Calculated properties

| formula | symmetry | case | method | remark | result |
|---|---|---|---|---|---|
| Sr4Pt2Cd6AlGa7 | I-42m | - | PBEsol | doubtful: the cell and its end members may not have kept one structure | ΔE_mix vs. P-4m2 Sr2PtCd3Ga4 and P-4m2 Sr2PtCd3Al4 3.654 meV per atom |
| RhPt3 | R-3m | (11-20) surface, 8.2 Å film | r2SCAN | - | E_vac − E_F 5.27 eV |
| Pt2NiAg | P4/mmm | - | EAM (force field) | - | C44 58.24 GPa; Poisson's ratio (Voigt–Reuss–Hill average) 0.375; polycrystalline longitudinal sound velocity 3.819 km s⁻¹; v_t (polycrystal) 1.710 km s⁻¹; θ_D from elastic constants 237.6 K |
| hexagonal titanium monosulfide | P-6m2 | Sc dopant on a Ti site (Sc(Ti)), 1/18 substitution | HISS | - | near-Fermi-level density of states (DOS, window half-width ≈ 0.4 eV) 0.170 states/eV per atom |